Simulation summary

Ni3Au2CuSn6 (space group P-3m1) / HSE06 / density of electronic states g(E) within roughly 0.4 eV on either side of the Fermi level: 0.330 states/eV per atom